Relaxed structures from a DFT study of these cases:
- C on O's site with added H near the interface of amorphous SiO2 on amorphous InGaZnO4 (model 2)
- C on O's site near the interface of amorphous SiO2 on amorphous InGaZnO4 (model 2)

They can include metastable forms and reference structures, such as a clean host or a free molecule. Learned potentials proposed many of the starting structures, and made any amorphous part.

A periodic cell (CGa20HIn20O149Si35Zn20, charge +3), relaxed in r2SCAN:
246
Lattice="11 0 0 0 11 0 0 0 26.7144" pbc="T T T"
Zn 8.936 1.051 0
O 6.92 1.278 0.022
O 1.242 6.916 0.039
O 3.61 8.969 0.239
Zn 10.825 3.23 0.328
In 10.945 9.071 0.25
O 7.29 3.75 0.412
Zn 5.697 10.977 0.585
O 6.664 6.79 0.819
O 6.718 9.39 0.893
O 9.599 10.544 0.999
Ga 2.562 10.414 1.063
Zn 0.255 5.791 1.366
Zn 2.655 7.556 1.434
O 9.578 2.298 1.507
O 4.205 0.157 1.691
Zn 2.455 2.467 1.686
O 3.88 6.114 1.711
O 0.977 3.945 1.819
O 1.42 9.096 1.841
O 9.23 5.457 1.889
O 1.578 0.78 1.981
O 9.932 8.196 2.175
Zn 10.553 0.784 2.321
H 5.371 3.722 2.269
In 8.242 9.639 2.418
In 8.318 3.346 2.642
In 5.479 7.064 2.594
C 6.3 4.012 2.785
O 1.3 6.6 2.867
O 3.355 3.214 3.186
O 6.418 5.149 3.241
Ga 9.035 6.816 3.16
In 2.909 5.254 3.342
O 4.062 8.591 3.325
Ga 4.646 10.32 3.326
O 7.417 7.772 3.385
Ga 0.522 8.247 3.494
O 8.833 0.244 3.595
O 6.43 10.366 3.719
In 0.335 3.64 3.817
Zn 1.806 0.455 3.95
O 0.302 1.648 4.115
O 9.391 4.013 4.321
O 3.65 0.414 4.43
O 4.402 6.32 4.457
O 10.19 7.207 4.545
O 0.586 9.906 4.506
Zn 4.389 2.322 4.574
Ga 7.409 0.365 5.037
Zn 10.143 0.384 5.073
Zn 6.746 8.577 5.112
O 1.503 4.771 5.176
Ga 3.625 7.882 5.231
O 1.79 7.866 5.464
O 5.865 1.37 5.771
O 4.285 3.857 5.786
O 8.65 1.47 5.908
Ga 5.268 5.435 5.906
O 4.874 9.121 5.917
O 8.049 9.725 5.979
In 0.199 6.442 6.208
O 6.511 6.938 6.212
O 6.871 4.427 6.332
O 2.469 1.884 6.386
In 9.086 3.494 6.381
Ga 2.534 3.744 6.38
Ga 0.996 9.509 6.363
In 4.17 0.155 6.514
O 10.908 0.114 6.886
O 9.463 5.466 6.977
O 4.009 6.578 6.97
Zn 6.268 2.761 7.241
Ga 7.689 5.952 7.279
O 2.527 10.019 7.255
Ga 0.957 1.513 7.434
O 0.01 3.127 7.351
O 10.763 8.435 7.354
Zn 5.418 7.937 7.526
Ga 8.917 8.992 7.483
Zn 8.916 0.853 7.788
O 8.111 2.601 8.163
O 2.593 4.227 8.151
O 1.017 6.22 8.174
O 8.158 7.542 8.312
Ga 2.95 6.133 8.431
O 4.454 0.674 8.532
O 8.522 10.266 8.746
Zn 0.423 4.414 8.832
Zn 3.382 2.544 8.886
O 5.407 3.148 8.931
O 7.229 5.327 9.02
O 1.71 1.442 9.101
O 5.327 8.87 9.088
Ga 0.612 7.936 9.19
In 3.421 9.844 9.187
O 2.548 7.813 9.461
O 4.256 5.901 9.773
Ga 8.742 6.249 9.784
O 9.956 1.537 9.933
Ga 8.622 2.872 9.911
Ga 5.696 4.72 9.888
O 0.546 9.683 9.986
O 9.536 4.488 10.2
O 10.288 7.221 10.21
Zn 9.81 10.538 10.199
In 5.356 1.415 10.389
In 6.904 8.9 10.419
Ga 0.67 1.955 10.505
O 3.751 2.675 10.835
O 1.046 3.798 10.767
O 7.378 2.182 11.106
O 3.447 10.658 11.075
Ga 3.764 7.1 11.171
O 7.867 7.113 11.177
O 6.058 10.68 11.29
Ga 2.749 3.908 11.649
O 8.646 9.73 11.559
O 5.939 4.762 11.707
In 1.549 10.123 11.763
O 5.352 7.93 11.883
Zn 10.566 4.671 11.95
O 0.793 1.092 12.091
O 3.027 5.673 12.21
O 2.729 8.272 12.238
In 9.64 7.944 12.278
In 7.521 0.366 12.557
Zn 6.919 3.412 12.684
O 10.815 6.322 12.801
In 6.71 6.396 12.804
In 4.363 9.7 12.775
Zn 1.495 7.047 13.163
O 0.312 9.063 13.277
O 2.531 3.408 13.396
O 6.139 1.896 13.499
O 8.086 4.75 13.52
O 10.335 3.484 13.598
O 9.011 0.737 13.814
O 8.178 7.561 13.838
O 2.44 10.487 13.791
In 0.906 2.092 13.904
O 5.684 10.52 14.128
In 3.442 5.031 14.281
O 5.256 6.196 14.381
Si 1.135 9.846 14.486
Si 9.169 4.112 14.581
Si 5.605 1.022 14.773
O 0.168 0.065 14.981
O 2.164 6.493 15.044
Si 9.522 10.989 15.126
O 4.127 1.482 15.243
O 8.939 9.51 15.291
O 8.297 3.022 15.4
Si 8.165 8.107 15.367
O 4.02 8.222 15.589
O 1.622 2.447 15.734
O 9.838 5.035 15.749
Si 5.285 7.208 15.691
O 1.429 8.896 15.742
O 6.592 8.115 15.778
O 6.601 1.163 16.047
Si 2.517 7.746 16.039
Si 3.138 2.361 16.164
O 3.852 3.935 16.155
O 9.196 0.79 16.476
Si 7.997 1.865 16.484
O 8.892 7.269 16.518
O 5.064 6.184 16.924
Si 9.376 5.845 17.086
Si 4.633 4.71 17.419
O 2.534 7.471 17.611
O 3.145 1.873 17.688
O 5.899 3.845 17.831
O 8.173 5.092 17.861
O 8.007 2.436 17.985
O 10.518 6.13 18.192
O 0.735 0.721 18.488
Si 7.386 3.83 18.48
O 3.622 4.802 18.645
Si 2.021 1.704 18.834
Si 2.552 7.885 19.178
O 1.415 3.134 19.278
O 2.948 9.428 19.424
O 9.87 9.708 19.367
Si 10.847 6.502 19.74
Si 10.855 10.993 19.653
O 1.11 7.5 19.769
O 2.9 1.027 20.026
O 3.628 7.023 20
O 7.361 3.837 20.087
Si 3.791 5.435 20.137
O 9.904 1.058 20.452
O 0.138 5.103 20.526
O 9.7 7.351 20.528
Si 2.567 10.535 20.552
Si 1.279 3.958 20.659
O 5.262 5.246 20.703
Si 9.315 8.914 20.712
O 0.971 10.471 20.724
O 2.672 4.705 21.04
O 7.733 8.954 21.126
Si 6.486 4.421 21.31
O 0.995 2.846 21.804
Si 9.415 0.509 21.902
O 9.851 9.899 21.959
O 3.252 10.307 21.977
O 7.8 0.44 22.1
O 5.844 3.22 22.189
O 7.388 5.436 22.165
Si 7.295 9.902 22.39
O 5.71 9.743 22.509
O 10.083 1.455 23.031
Si 4.411 10.507 23.052
Si 0.51 2.208 23.181
O 4.826 1.038 23.334
O 9.598 4.848 23.431
Si 5.273 2.566 23.521
Si 8.257 5.783 23.46
O 8.905 7.281 23.468
O 7.896 9.592 23.899
O 1.488 1.141 23.957
O 3.929 3.298 24.139
O 0.526 3.411 24.276
O 0.925 5.968 24.331
Si 10.792 4.82 24.48
Si 8.929 8.508 24.511
O 3.909 9.865 24.464
O 6.432 2.726 24.662
O 7.422 5.539 24.8
O 3.158 7.3 24.948
O 10.357 9.001 25.029
Si 4.025 8.583 25.43
Si 2.039 6.26 25.466
O 5.609 8.201 25.475
Si 1.263 1.083 25.562
Si 3.446 3.405 25.665
O 2.726 4.83 25.93
O 10.786 1.57 26.027
O 8.243 7.964 25.954
O 10.243 4.842 26.059
O 2.376 2.228 26.226
O 1.57 10.632 26.203
Si 6.348 2.767 26.269
O 4.75 3.057 26.63
Si 6.749 8.104 26.59
In 8.214 5.542 26.652

A periodic cell (CGa20HIn20O149Si35Zn20, charge +1), relaxed in r2SCAN:
246
Lattice="11 0 0 0 11 0 0 0 26.7144" pbc="T T T"
Zn 8.869 1.083 0.101
O 1.258 6.989 0.065
O 7.402 3.67 0.231
O 3.573 9.071 0.183
In 10.971 9.099 0.26
Zn 10.61 3.293 0.383
Zn 5.654 10.964 0.572
O 6.609 6.78 0.773
O 6.726 9.407 0.872
O 9.588 10.543 1
Ga 2.542 10.506 1.078
Zn 0.271 5.875 1.386
O 9.484 2.294 1.611
Zn 2.316 2.596 1.647
Zn 2.815 7.7 1.564
O 4.187 0.234 1.674
O 0.839 4.011 1.739
O 3.845 6.066 1.722
O 1.433 9.159 1.844
O 9.171 5.48 1.887
O 1.541 0.855 1.992
H 5.705 3.664 2.089
O 9.958 8.188 2.183
Zn 10.517 0.8 2.391
In 8.235 9.602 2.414
In 5.528 6.874 2.631
In 8.202 3.42 2.748
O 1.29 6.673 2.905
O 4.215 8.574 2.989
C 6.095 3.6 3.107
Ga 9.07 6.798 3.195
Ga 4.695 10.29 3.276
O 2.874 3.263 3.37
In 2.875 5.353 3.405
O 7.432 7.709 3.381
Ga 0.508 8.304 3.494
O 6.163 4.988 3.604
O 8.935 0.1 3.654
O 6.487 10.353 3.704
In 0.472 3.61 3.814
Zn 1.93 0.601 3.964
Zn 4.736 2.494 4.146
O 0.335 1.633 4.201
O 9.521 4.051 4.324
O 3.8 0.526 4.356
O 0.713 9.908 4.53
O 4.291 6.392 4.564
O 10.186 7.248 4.591
Ga 7.47 0.297 5.072
Zn 10.231 0.309 5.104
Zn 6.705 8.536 5.071
O 1.517 4.79 5.296
Ga 5.628 5.213 5.407
O 1.754 7.82 5.594
Ga 3.586 7.752 5.626
O 4.468 3.784 5.749
O 8.748 1.406 5.915
O 4.89 9.084 5.859
O 6.025 1.194 5.954
O 8.044 9.628 5.997
O 6.538 6.788 6.134
In 0.208 6.396 6.225
In 9.155 3.446 6.343
Ga 2.723 3.722 6.295
O 7.083 4.285 6.307
In 4.218 0.195 6.443
O 2.53 1.868 6.444
Ga 1.028 9.472 6.395
O 10.965 0.052 6.939
O 9.522 5.422 7.074
Zn 6.303 2.694 7.231
O 3.973 6.753 7.16
O 2.607 9.977 7.227
Ga 7.716 5.858 7.265
Ga 0.994 1.485 7.43
O 10.982 3.041 7.426
O 10.768 8.405 7.417
Zn 5.582 7.835 7.524
Ga 8.924 8.933 7.483
Zn 8.879 0.8 7.778
O 2.642 4.204 8.095
O 8.137 2.544 8.193
O 1.041 6.211 8.256
O 8.109 7.497 8.293
O 4.45 0.649 8.539
Ga 2.948 6.11 8.488
Zn 0.577 4.346 8.741
Zn 3.39 2.498 8.84
O 8.516 10.211 8.763
O 5.426 3.107 8.926
O 7.187 5.304 9.012
O 5.399 8.85 9.046
O 1.705 1.42 9.125
In 3.495 9.792 9.139
Ga 0.596 7.899 9.222
O 2.556 7.812 9.594
O 4.205 5.823 9.849
Ga 8.706 6.201 9.787
Ga 8.607 2.841 9.928
Ga 5.669 4.677 9.883
O 9.934 1.515 10.04
O 0.515 9.636 10.029
O 10.25 7.187 10.226
Zn 9.814 10.531 10.192
O 9.402 4.468 10.345
In 5.34 1.383 10.364
In 6.94 8.915 10.388
Ga 0.66 1.956 10.506
O 1.031 3.808 10.747
O 3.747 2.676 10.815
O 3.466 10.609 11.049
O 7.35 2.145 11.128
Ga 3.713 7.117 11.177
O 7.848 7.117 11.169
O 6.053 10.66 11.316
Ga 2.743 3.912 11.616
O 8.647 9.731 11.572
O 5.929 4.739 11.715
In 1.572 10.115 11.746
Zn 10.535 4.676 11.949
O 5.329 7.913 11.871
O 0.826 1.089 12.092
O 2.974 5.678 12.222
In 9.636 7.936 12.255
O 2.733 8.277 12.333
In 7.542 0.385 12.53
Zn 6.914 3.4 12.681
O 10.793 6.315 12.836
In 6.691 6.391 12.773
In 4.385 9.695 12.758
Zn 1.475 7.036 13.167
O 0.29 9.084 13.268
O 2.554 3.39 13.374
O 6.152 1.884 13.53
O 10.339 3.471 13.615
O 8.068 4.733 13.554
O 8.992 0.732 13.843
O 8.165 7.551 13.828
O 2.424 10.525 13.795
In 0.928 2.082 13.889
In 3.443 5.026 14.248
O 5.654 10.502 14.164
O 5.256 6.187 14.378
Si 1.125 9.854 14.468
Si 9.168 4.093 14.589
Si 5.603 1.006 14.786
O 0.159 0.058 15.006
O 2.161 6.465 15.05
Si 9.516 10.975 15.14
O 4.129 1.486 15.262
O 8.94 9.491 15.3
O 8.309 3.003 15.428
Si 8.158 8.093 15.352
O 4.017 8.21 15.587
O 1.621 2.46 15.727
Si 5.285 7.202 15.68
O 1.429 8.885 15.714
O 9.839 5.016 15.763
O 6.587 8.114 15.776
Si 2.51 7.733 16.014
O 6.591 1.147 16.071
O 3.852 3.947 16.145
Si 3.136 2.376 16.159
O 9.181 0.759 16.502
Si 7.991 1.843 16.498
O 8.875 7.252 16.51
O 5.084 6.185 16.925
Si 9.362 5.833 17.084
Si 4.63 4.716 17.408
O 2.517 7.457 17.587
O 3.135 1.909 17.692
O 5.881 3.834 17.837
O 8.156 5.079 17.855
O 7.991 2.421 17.999
O 10.492 6.128 18.202
O 0.718 0.761 18.471
Si 7.37 3.819 18.481
O 3.609 4.83 18.627
Si 2.006 1.737 18.83
Si 2.531 7.907 19.139
O 1.409 3.166 19.287
O 2.929 9.455 19.346
O 9.841 9.743 19.349
Si 10.836 0.021 19.63
Si 10.836 6.529 19.739
O 1.086 7.543 19.735
O 2.881 1.04 20.014
O 3.598 7.057 19.983
O 7.349 3.84 20.086
Si 3.793 5.471 20.113
O 9.906 1.095 20.434
O 0.159 5.146 20.536
O 9.693 7.388 20.521
Si 2.553 10.536 20.505
O 5.286 5.319 20.632
Si 1.29 3.99 20.673
Si 9.306 8.952 20.708
O 0.959 10.467 20.676
O 2.696 4.728 21.032
O 7.728 8.992 21.122
Si 6.469 4.464 21.29
O 1.004 2.879 21.811
Si 9.411 0.555 21.889
O 9.852 9.946 21.939
O 3.246 10.246 21.909
O 7.796 0.479 22.07
O 5.754 3.29 22.137
O 7.385 5.466 22.136
Si 7.295 9.944 22.392
O 5.71 9.788 22.489
O 10.067 1.515 23.005
Si 4.381 10.527 22.997
O 4.723 1.086 23.179
Si 0.492 2.266 23.198
O 9.598 4.923 23.404
Si 8.238 5.829 23.448
O 8.861 7.339 23.438
Si 5.196 2.592 23.46
O 7.904 9.648 23.89
O 1.447 1.199 23.985
O 3.872 3.322 24.106
O 0.499 3.48 24.264
O 0.91 6.027 24.356
O 3.886 9.909 24.408
Si 10.768 4.889 24.49
Si 8.907 8.537 24.523
O 6.381 2.679 24.562
O 7.388 5.578 24.765
O 3.135 7.358 24.921
O 10.342 9 25.037
Si 3.996 8.643 25.404
Si 2.03 6.326 25.494
O 5.58 8.257 25.455
Si 1.212 1.17 25.601
Si 3.442 3.461 25.653
O 2.742 4.894 25.907
O 8.199 7.977 25.932
O 10.731 1.654 26.045
O 10.185 4.912 26.038
O 2.36 2.301 26.228
Si 6.357 2.744 26.18
O 1.53 10.714 26.216
O 6.866 1.236 26.644
O 4.774 3.109 26.56
In 8.161 5.545 26.65
Si 6.71 8.12 26.585

A periodic cell (CGa20HIn20O149Si35Zn20, charge +5), relaxed in r2SCAN:
246
Lattice="11 0 0 0 11 0 0 0 26.7144" pbc="T T T"
O 6.789 1.652 0.05
O 3.384 8.978 0.138
Zn 8.875 1.359 0.307
O 7.021 4.101 0.432
Zn 5.683 0.224 0.496
O 6.79 9.691 0.551
Zn 10.589 3.905 0.742
O 9.623 10.642 0.739
O 6.865 7.132 0.895
Zn 2.577 7.419 1.109
Ga 2.609 10.459 1.101
O 9.698 8.042 1.384
Zn 2.281 2.625 1.601
O 3.983 6.207 1.644
O 4.348 10.906 1.765
O 9.372 5.292 1.875
O 1.309 9.328 1.927
O 1.005 4.103 2.022
In 8.343 9.466 2.012
O 8.677 2.332 2.081
Zn 0.05 10.989 2.064
O 1.802 0.863 2.265
Zn 10.707 6.744 2.307
In 6.738 3.19 2.351
In 5.661 6.924 2.576
O 1.534 6.881 2.867
In 2.93 5.307 3.188
O 6.411 8.871 3.237
O 3.076 3.213 3.302
Ga 4.845 10.093 3.393
O 9.435 10.749 3.368
Ga 9.283 1.673 3.637
O 6.967 5.356 3.565
Ga 1.741 8.597 3.636
Ga 8.848 5.384 3.669
O 3.616 8.735 3.719
Zn 4.772 2.431 3.887
In 0.622 3.535 3.963
Zn 2.118 0.825 4.231
O 0.036 1.612 4.289
O 4.19 0.529 4.441
O 9.537 3.794 4.401
O 4.544 6.288 4.37
O 9.967 6.686 4.424
O 6.934 10.981 4.593
O 1.119 10.049 4.714
Zn 10.226 10.594 5.099
O 1.734 4.817 5.191
Ga 5.912 5.222 5.237
Zn 6.914 8.739 5.184
O 8.289 1.595 5.312
H 9.262 8.118 5.26
C 7.161 0.906 5.396
Ga 3.821 7.73 5.447
O 4.759 3.711 5.476
O 1.876 7.771 5.521
O 8.876 8.916 5.737
O 2.437 1.888 6.007
O 5.131 9.099 5.963
Ga 3.02 3.717 6.113
O 6.711 6.841 6.075
In 0.365 6.325 6.177
O 6.346 1.23 6.336
O 7.227 4.316 6.324
In 4.419 0.083 6.517
In 9.25 3.488 6.49
Ga 1.263 9.41 6.513
O 10.93 0.135 6.862
O 4.063 6.716 7.005
O 9.631 5.484 7.094
Ga 1.088 1.574 7.264
Ga 7.807 5.917 7.301
O 2.763 9.982 7.296
O 0.094 3.124 7.382
O 0.042 8.313 7.443
Zn 6.476 2.901 7.467
Zn 5.632 7.758 7.552
Ga 9.223 8.73 7.667
O 3.016 4.112 7.88
Zn 9.432 0.788 8.023
O 8.356 2.406 8.113
O 1.196 6.054 8.227
Ga 3.104 5.988 8.387
O 8.164 7.451 8.382
O 4.537 0.656 8.527
O 8.707 10.149 8.632
O 1.796 1.416 8.936
Zn 3.505 2.493 8.853
Zn 0.342 4.418 8.92
O 7.317 5.185 9.001
O 5.501 8.816 9.044
O 5.57 3.059 9.086
In 3.619 9.758 9.229
Ga 0.787 7.783 9.305
O 2.683 7.741 9.542
O 4.344 5.816 9.78
Ga 8.788 6.115 9.844
O 10.068 1.39 9.918
Ga 8.706 2.723 9.955
Ga 5.786 4.672 9.969
O 0.607 9.568 10.014
O 9.604 4.358 10.206
O 10.324 7.129 10.161
Zn 9.856 10.363 10.29
Ga 0.825 1.851 10.427
In 5.38 1.339 10.502
In 6.904 8.757 10.539
O 1.111 3.709 10.717
O 3.724 2.566 10.804
O 7.468 2.079 11.141
O 3.529 10.573 11.107
Ga 3.775 7.024 11.187
O 7.912 6.965 11.225
O 6.111 10.59 11.315
O 8.66 9.599 11.585
Ga 2.797 3.843 11.653
O 5.991 4.659 11.771
In 1.614 10.039 11.777
O 5.38 7.84 11.903
O 0.874 1.023 12.032
Zn 10.645 4.536 12.007
O 3.064 5.599 12.21
In 9.673 7.834 12.338
O 2.771 8.199 12.304
In 7.512 0.24 12.65
Zn 7.011 3.308 12.741
O 10.896 6.235 12.75
In 6.746 6.285 12.885
In 4.364 9.585 12.882
Zn 1.532 6.987 13.251
O 0.33 8.992 13.278
O 2.563 3.336 13.384
O 6.101 1.827 13.486
O 8.17 4.675 13.51
O 10.392 3.394 13.627
O 9.038 0.684 13.818
O 2.437 10.441 13.805
In 0.966 1.983 13.889
O 8.203 7.494 13.869
O 5.717 10.464 14.153
In 3.45 4.952 14.319
O 5.262 6.13 14.403
Si 1.132 9.783 14.501
Si 9.224 4.037 14.61
Si 5.598 0.976 14.801
O 0.171 0.006 14.985
O 2.189 6.428 15.097
Si 9.526 10.948 15.155
O 4.12 1.397 15.296
O 8.923 9.473 15.289
O 8.312 2.959 15.395
Si 8.18 8.055 15.401
O 4.031 8.176 15.572
O 1.632 2.389 15.719
Si 5.288 7.148 15.715
O 1.43 8.826 15.739
O 9.86 4.978 15.768
O 6.604 8.043 15.792
O 6.613 1.127 16.047
Si 2.537 7.705 16.081
Si 3.132 2.305 16.203
O 3.863 3.868 16.16
O 9.198 0.752 16.498
Si 8.001 1.831 16.512
O 8.935 7.226 16.53
O 5.036 6.132 16.939
Si 9.365 5.782 17.106
Si 4.584 4.667 17.455
O 3.093 1.887 17.742
O 2.566 7.516 17.657
O 8.106 5.054 17.811
O 5.833 3.804 17.916
O 7.976 2.418 17.999
O 10.483 6.023 18.234
O 0.68 0.717 18.44
Si 7.346 3.81 18.507
O 3.489 4.806 18.602
Si 1.935 1.708 18.86
Si 2.484 7.898 19.238
O 1.291 3.115 19.328
O 9.754 9.736 19.259
O 2.916 9.418 19.555
Si 10.756 10.998 19.578
O 0.998 7.548 19.728
Si 10.776 6.502 19.763
O 2.782 1.028 20.068
O 7.367 3.852 20.117
Si 3.694 5.392 20.114
O 3.484 6.976 20.081
O 9.83 1.093 20.365
O 5.218 5.23 20.528
O 9.577 7.374 20.45
O 0.119 5.145 20.609
Si 9.161 8.938 20.584
Si 2.425 10.549 20.612
Si 1.205 3.937 20.718
O 0.827 10.444 20.675
O 7.556 9.014 20.916
O 2.65 4.607 21.058
Si 6.372 4.415 21.262
Si 9.263 0.551 21.785
O 7.64 0.518 21.885
O 0.907 2.839 21.886
O 9.653 9.924 21.853
O 5.626 3.223 22.076
Si 7.086 9.994 22.143
O 2.981 10.43 22.116
O 7.125 5.419 22.249
O 5.489 9.92 22.246
O 9.887 1.476 22.963
Si 4.278 10.625 23.021
Si 0.289 2.237 23.23
O 8.7 7.329 23.277
O 4.688 1.139 23.397
O 9.414 4.9 23.371
Si 5.085 2.684 23.464
Si 8.077 5.833 23.459
O 7.626 9.643 23.664
O 3.736 3.422 24.085
O 1.118 1.206 24.215
O 0.755 6.036 24.167
Si 8.761 8.632 24.213
O 0.284 3.458 24.305
Si 10.61 4.903 24.416
O 3.961 9.962 24.482
O 6.265 2.966 24.576
O 10.21 9.168 24.636
O 3.031 7.419 24.715
O 7.367 5.654 24.887
Si 1.863 6.436 25.259
Si 3.921 8.618 25.343
O 5.448 8.101 25.521
Si 3.291 3.63 25.609
O 8.156 8.122 25.703
Si 1.023 1.401 25.815
O 2.563 5.052 25.852
O 10.111 5.045 25.979
Si 6.191 3.095 26.165
O 2.283 2.453 26.291
Si 6.732 8.284 26.437
O 1.142 7.217 26.519
In 10.835 9.013 26.539
O 1.366 10.932 26.465
O 10.717 2.057 26.59
O 4.603 3.338 26.569
In 8.283 5.799 26.709

A periodic cell (CGa20HIn20O149Si35Zn20, charge +5), relaxed in r2SCAN:
246
Lattice="11 0 0 0 11 0 0 0 26.7144" pbc="T T T"
O 1.185 7.071 0.012
Zn 8.854 1.146 0.175
O 3.527 9.075 0.24
O 7.059 3.939 0.303
Zn 5.694 0.093 0.591
O 6.851 9.619 0.612
Zn 10.23 3.594 0.813
O 9.629 10.507 0.754
O 6.867 7.063 0.873
Zn 2.716 7.515 1.218
Ga 2.631 10.536 1.164
O 9.84 7.956 1.55
Zn 1.983 2.746 1.554
O 4.076 6.22 1.658
O 9.204 5.227 1.791
Zn 10.947 6.358 1.814
O 4.384 0.069 1.935
O 8.854 2.286 1.934
O 1.333 9.349 1.909
O 0.738 4.201 1.961
In 8.41 9.355 2.089
Zn 0.022 10.978 2.065
O 1.727 0.92 2.214
In 6.822 2.998 2.218
In 5.705 6.98 2.602
O 1.591 6.846 2.839
Zn 4.506 1.923 3.032
O 3.141 3.26 3.023
In 3.037 5.315 3.221
O 6.502 8.844 3.314
O 9.451 10.834 3.366
Ga 9.353 1.735 3.643
Ga 8.78 5.331 3.567
O 6.949 5.499 3.646
Ga 1.639 8.574 3.625
O 3.547 8.722 3.654
Ga 4.874 10.056 3.703
In 0.326 3.973 3.98
Zn 1.873 0.912 4.232
O 6.675 0.267 4.282
O 0.114 1.921 4.294
O 9.141 3.608 4.328
O 10.349 5.954 4.35
O 3.918 0.545 4.416
O 4.55 6.346 4.431
O 0.941 10.056 4.683
C 7.006 1.014 5.233
O 1.831 4.844 5.167
Zn 9.966 10.423 5.169
O 8.237 1.435 5.345
Ga 5.943 5.347 5.273
Zn 6.988 8.716 5.267
H 5.135 3.002 5.428
O 4.66 3.847 5.405
Ga 3.752 7.81 5.413
O 1.797 7.817 5.508
O 5.08 9.283 5.711
O 8.701 9.185 5.935
O 6.151 1.415 6.138
O 2.459 1.884 6.136
Ga 2.9 3.71 6.152
In 0.35 6.359 6.238
O 6.68 6.896 6.198
O 7.11 4.33 6.41
In 4.204 0.255 6.485
In 9.179 3.506 6.46
Ga 1.156 9.475 6.494
O 10.87 0.186 6.866
O 3.998 6.887 7.015
O 9.564 5.499 7.095
Ga 0.994 1.625 7.286
O 0.078 3.227 7.321
O 2.701 9.976 7.268
Ga 7.771 5.925 7.399
O 10.985 8.352 7.479
Zn 6.516 2.823 7.584
Zn 5.591 7.809 7.585
Ga 9.131 8.784 7.684
O 3.088 4.184 7.882
Zn 9.362 0.726 8.059
O 8.37 2.4 8.119
O 1.184 6.072 8.227
Ga 3.097 6.059 8.388
O 4.494 0.708 8.5
O 8.154 7.462 8.477
O 8.67 10.13 8.819
O 1.755 1.499 8.94
Zn 3.478 2.541 8.872
Zn 0.299 4.458 8.936
O 5.519 8.923 9.016
O 7.335 5.165 9.081
O 5.554 3.059 9.151
In 3.597 9.79 9.191
Ga 0.77 7.844 9.307
O 2.675 7.771 9.531
O 4.387 5.885 9.747
O 10.068 1.425 9.936
Ga 8.813 6.146 9.895
Ga 8.709 2.746 9.98
Ga 5.777 4.686 10.008
O 0.639 9.62 10.033
O 9.616 4.378 10.22
O 10.369 7.13 10.211
Zn 9.898 10.406 10.377
In 5.312 1.329 10.549
Ga 0.817 1.9 10.454
In 6.986 8.815 10.48
O 1.103 3.759 10.733
O 3.679 2.591 10.824
O 3.567 10.632 11.073
O 7.465 2.11 11.158
Ga 3.811 7.06 11.173
O 7.941 7.01 11.261
O 6.139 10.606 11.321
Ga 2.781 3.889 11.669
O 8.691 9.627 11.654
O 5.956 4.694 11.812
In 1.658 10.085 11.789
O 5.42 7.874 11.861
O 0.887 1.056 12.048
Zn 10.658 4.579 12.027
O 3.082 5.645 12.197
O 2.815 8.246 12.278
In 9.691 7.862 12.394
In 7.536 0.277 12.655
Zn 7.002 3.337 12.75
O 10.913 6.262 12.798
In 4.427 9.61 12.837
In 6.756 6.329 12.889
Zn 1.564 7.032 13.224
O 0.383 9.009 13.287
O 2.555 3.39 13.402
O 6.097 1.841 13.482
O 8.172 4.699 13.505
O 10.394 3.42 13.629
O 9.069 0.706 13.821
O 2.483 10.466 13.8
In 0.966 2.02 13.905
O 8.22 7.495 13.91
O 5.737 10.476 14.153
In 3.479 4.991 14.32
O 5.28 6.18 14.413
Si 1.18 9.812 14.506
Si 9.222 4.06 14.607
Si 5.607 0.986 14.802
O 0.205 0.029 14.979
O 2.215 6.472 15.066
Si 9.56 10.961 15.151
O 4.135 1.417 15.299
O 8.964 9.483 15.29
O 8.314 2.971 15.379
Si 8.206 8.073 15.433
O 4.059 8.204 15.617
O 1.642 2.4 15.733
Si 5.315 7.177 15.743
O 9.854 4.996 15.771
O 6.632 8.071 15.833
O 1.471 8.87 15.757
O 6.635 1.128 16.038
Si 2.557 7.723 16.079
Si 3.144 2.32 16.209
O 3.865 3.889 16.16
O 9.228 0.767 16.49
Si 8.022 1.836 16.496
O 8.965 7.251 16.566
O 5.065 6.138 16.949
Si 9.372 5.791 17.119
Si 4.603 4.673 17.453
O 2.55 7.458 17.643
O 3.113 1.886 17.744
O 8.102 5.066 17.808
O 5.847 3.788 17.885
O 8.005 2.423 17.981
O 10.491 5.997 18.252
O 0.693 0.718 18.453
Si 7.356 3.804 18.485
O 3.522 4.804 18.613
Si 1.959 1.699 18.867
Si 2.488 7.878 19.213
O 1.331 3.112 19.335
O 9.77 9.722 19.28
O 2.908 9.411 19.472
Si 10.772 10.989 19.59
O 1.012 7.533 19.732
Si 10.795 6.483 19.776
O 2.81 1.004 20.067
O 7.364 3.814 20.091
Si 3.726 5.403 20.119
O 3.502 6.985 20.072
O 9.841 1.077 20.38
O 5.255 5.266 20.529
O 9.605 7.356 20.471
O 0.149 5.132 20.624
Si 9.197 8.921 20.613
Si 2.451 10.512 20.575
Si 1.244 3.932 20.726
O 0.854 10.431 20.674
O 7.599 8.982 20.977
O 2.686 4.611 21.065
Si 6.399 4.412 21.238
Si 9.288 0.535 21.807
O 7.666 0.483 21.938
O 0.947 2.824 21.883
O 9.7 9.914 21.874
O 5.618 3.242 22.049
O 3.044 10.296 22.051
O 7.235 5.395 22.175
Si 7.147 9.95 22.22
O 5.558 9.827 22.363
O 9.914 1.475 22.971
Si 4.287 10.553 23.009
Si 0.334 2.21 23.222
O 4.641 1.1 23.273
O 8.77 7.304 23.286
Si 5.07 2.63 23.403
O 9.474 4.874 23.418
Si 8.134 5.808 23.422
O 7.74 9.623 23.73
O 3.745 3.364 24.075
O 1.169 1.144 24.16
O 0.348 3.413 24.315
O 0.783 5.991 24.338
Si 8.85 8.575 24.264
O 6.283 2.818 24.5
Si 10.641 4.834 24.498
O 3.917 9.95 24.486
O 10.305 9.066 24.721
O 7.325 5.629 24.795
O 3.019 7.423 24.916
Si 1.913 6.349 25.419
Si 3.952 8.65 25.412
O 5.493 8.149 25.515
Si 3.314 3.522 25.611
O 8.209 8.046 25.735
Si 1.041 1.302 25.762
O 2.668 4.973 25.921
O 10.08 4.905 26.041
Si 6.209 2.914 26.084
O 2.239 2.408 26.271
O 1.433 10.859 26.432
O 10.678 1.886 26.485
O 4.635 3.134 26.524
Si 6.775 8.244 26.451
In 8.202 5.697 26.62
In 10.901 8.942 26.643
O 6.82 1.481 26.701
